When intermetallic Li$_{6}$Zn$_{5}$Sn (#71) is calculated with rVV10 (remark: doubtful: it includes the strain energy of another functional's geometry), the formation energy is -0.21 eV/atom.
When ScGaSi$_{2}$O$_{7}$ (#5) is calculated with RPA@r²SCAN, the formation energy is -3.02 eV/atom.
We ran PBEsol on AgAlSTe (#9) and found that its formation energy is -0.50 eV/atom.
We ran HSE06 on SrAl$_{2}$Te$_{4}$ (strontium aluminum telluride) (#125) and found that its formation energy is -1.01 eV/atom.